{"compound": "silicon (100) surface in the 2×1 reconstruction with one hydrogen atom bonded to each dimer atom", "system": "Cl atom (in Cl3In; bonded to In; one of 2 alike) of reacted InCl3 (inserted into a surface Si-Si bond), surface coverage 0.85 nm⁻²", "method": "HSE06 ΔSCF on r2SCAN+rVV10 geometries", "remark": "its lab check passed, but had no case like this; other products may be lower", "E_B(Cl 2p3/2) (adsorbate-free surface E_vac = 0, calibrated to one experimental line) [eV]": 202.69}
{"compound": "bare Cu(111)", "system": "reaction C4H9S* → C4H8 + SH* at a full inhibitor layer of butanethiol (bound by BuSH → C4H9S* + ½ H2; 6.1 per nm²), 1.48 nm² cell", "method": "transition-state theory on rev-vdW-DF2//r2SCAN+rVV10", "remark": "r2SCAN+rVV10 missed its lab check on layers' densities and losses; a higher saddle may lie on the way; its electronic state is in doubt; with estimated vibrations", "Arrhenius activation energy for the forward reaction (250 °C) [eV]": 2.00, "log10 of the forward rate constant in s⁻¹ at 250 °C": -6.3}
{"compound": "Mo(CO)4 adsorbed on Si-terminated hexagonal MoSi2(10-11)", "method": "r2SCAN+rVV10//rev-vdW-DF2", "remark": "the same calculation in rev-vdW-DF2 missed its lab check", "energy of formation from Mo(s), CH4(g), H2O(g) and H2(g) [eV]": 6.93}
{"compound": "Si on W's site in free-standing monolayer 2H-WSe2", "method": "DFT-HSE06", "remark": "a charge is only barely stable", "most positive thermodynamically stable charge [e]": 1, "minimum stable charge state [e]": -2}
{"compound": "In-Ga-Zn oxide (amorphous, 2:3:1 metal atomic ratio)", "system": "In atom (with a share of the trapped electrons; neighbours O at 2.12, 2.14, 2.17 and 2.22 Å; nearest metal Ga at 2.75 Å; 3.86 Å from the defect) at interstitial H (charge -1; as a hydroxyl; nearest metals Ga at 2.5 Å, Ga at 2.7 Å, In at 2.8 Å, In at 3.0 Å and Ga at 3.2 Å)", "method": "LAK ΔSCF on r2SCAN geometries", "remark": "not checked against measurements; a learned potential made the glass; it may ionize in a larger cell; metals trap two of the electrons, and in HSE06 such forms are almost never as stable as charge +1; without the cell's charged background, about 0.2 eV higher per unit of positive charge", "In 3d core-level binding energy shift relative to the In average in the defect-free film [eV]": -0.39}
{"compound": "Ru(0001)-(2×2) with 0.25 ML of O in hcp sites", "system": "C atom (bonded to H, 2 C and Mg; one of 5 alike) of intact adsorbed MgCp2, surface coverage 0.99 nm⁻²", "method": "RPBE ΔSCF on r2SCAN+rVV10 geometries", "remark": "its lab check passed, but had no case like this; partly dissociated, with a bond stretched by over 18%", "C 1s binding energy (referenced to the Fermi level, calibrated to one measured line) [eV]": 284.18}
{"compound": "Si dangling bond (back-bonded to two Ge and one Si) near the HfO2/SiO2/Si0.75Ge0.25(001) interface with Si0.75Ge0.25 strained to Si", "system": "0.6 Å into the Si0.75Ge0.25 from interface 4, the lower (001) face of Si0.75Ge0.25 against SiO2, total charge +1, reaction: Si-H + H in a bond of the channel → bare Si + H2", "method": "HISS + transition-state theory with a kT/h prefactor", "remark": "one path at one site in one model; an end point may not be fully relaxed; the path dips below its end; the same calculation in HSE06 missed its lab check", "log10 of the ZPE-corrected reverse rate constant in s⁻¹ at 125 °C": 10.4, "log10 of the ZPE-corrected reverse rate constant in s⁻¹ at 400 °C": 11.6}
{"compound": "the gas-phase silylation Cu(acac)2 + SiH4 → Cu(SiH3)(acac) + Hacac", "system": "Hacac: acetylacetone (enol), acac: acetylacetonate", "method": "ωB97X-D3(BJ)", "entropy change from separated reactants to the transition state on the doublet potential energy surface at 298 K and 1 bar [J/(mol K)]": -121.3, "zero-point energy correction to the activation enthalpy from separated reactants (doublet pathway) [kJ mol⁻¹]": -3.7}